First-principles data

Within r2SCAN on r2SCAN+rVV10 geometries, a surface Ru atom (bonded to H and 9 Ru, and to Si of the adsorbate; 1.1 Å below the adsorbate-free surface's top heavy atom; one of 4 alike) beside reacted Si2H6 (split into 2 × SiH2 (on O and Ru) and 2 × H (on Ru)) on O-precovered Ru(0001) (0.25 ML, hcp sites, 2×2) (adsorbate coverage of 0.99 per nm²) (remark: other products may be lower) is found to have an initial-state Bader charge of Ru (no core hole) of -0.10 e, a final-state Bader charge of Ru, including the core-hole charge of -0.39 e and a CLS_max − CLS_min for Ru 3d5/2 over like atoms (initial state) of 0.13 eV.